Calculations on La2AsTe (space group R3m) with SevenNet-0 (machine-learned potential) (remark: without LO-TO splitting) yield a highest zone-center phonon of 147 cm-1. Calculations on Ta2O5 (space group Cmmm) (+0.8% biaxial strain in the (010) plane) with PBEsol (remark: without LO-TO splitting) yield a highest zone-center phonon of 846 cm-1. Calculations on MnCoPtNi (space group Pmmm) (+1.5% (001) biaxial strain, out-of-plane dimension fixed) with MACE-MPA-0 (machine-learned potential) (remark: without LO-TO splitting) yield a highest zone-center phonon of 234 cm-1. With r²SCAN, we obtain for Be₄Mg₃Se₂Te₅ (space group R3m) (remark: without LO-TO splitting) a highest zone-center phonon of 527 cm-1.